LiYPdPb (F-43m) by DFT (PBEsol) -> frequency of the lowest Γ-point optical mode (negative values denote imaginary frequencies) 116.5 cm⁻¹, double refraction (ne − no) 0.000
tetragonal Ag3Au2 (I4/mmm, tetragonal), under 3 GPa pressure by EAM (force field) -> frequency of the lowest Γ-point optical mode (negative values denote imaginary frequencies) 78.13 cm⁻¹
monoclinic H3I3S3TiZr2 (Cm, monoclinic), in the unit cell of Zr2TiS3H3Br3 by MACE-MPA-0+D3(BJ) (machine-learned potential) -> frequency of the lowest Γ-point optical mode (negative values denote imaginary frequencies) 105.0 cm⁻¹
Y6WO12 (R-3), +1.2% uniaxial strain along [0001] by PET-MAD-S 1.6 (machine-learned potential) -> frequency of the lowest Γ-point optical mode (negative values denote imaginary frequencies) 112.1 cm⁻¹
monoclinic CaCu2SSe3Sn (Cm, monoclinic) by PET-OMat-S (machine-learned potential) -> frequency of the lowest Γ-point optical mode (negative values denote imaginary frequencies) 42.54 cm⁻¹
tetragonal Ca2InPd (P4/mmm, tetragonal) by hybrid DFT (HSE06) (remark: doubtful: the k-mesh, or the interpolation on it, may be too coarse) -> frequency of the lowest Γ-point optical mode (negative values denote imaginary frequencies) 70.95 cm⁻¹
monoclinic niobium diphosphide (NbP2) (C2/m, monoclinic), under biaxial strain of +0.5% in the (001) plane by DFT (r2SCAN) -> frequency of the lowest Γ-point optical mode (negative values denote imaginary frequencies) 171.8 cm⁻¹
rhombohedral AuLaO2 (R-3m, rhombohedral), under biaxial strain of +1.5% in the (0001) plane by DFT (PBEsol) -> frequency of the lowest Γ-point optical mode (negative values denote imaginary frequencies) 81.04 cm⁻¹
Mo3Ni (Pm-3n), on the lattice of Ta3Ni by PET-OMat-S (machine-learned potential) -> frequency of the lowest Γ-point optical mode (negative values denote imaginary frequencies) 78.84 cm⁻¹
orthorhombic Ir2La2Ni (Immm, orthorhombic) by DFT (PBEsol) -> frequency of the lowest Γ-point optical mode (negative values denote imaginary frequencies) 63.12 cm⁻¹, EPC constant λ 0.311, electron MFP at 300 K 6.523 nm
rhombohedral magnesium germanium nitride (MgGeN2) (R-3m, rhombohedral) by PBEsol+D3 -> frequency of the lowest Γ-point optical mode (negative values denote imaginary frequencies) 221.3 cm⁻¹
cubic Ga6O12Sr4Te (I-43m, cubic) by DFT (PBEsol) -> frequency of the lowest Γ-point optical mode (negative values denote imaginary frequencies) -40.27 cm⁻¹, ⟨ε∞⟩ 3.357, n∞ (orientational average) 1.832, double refraction (ne − no) 0.000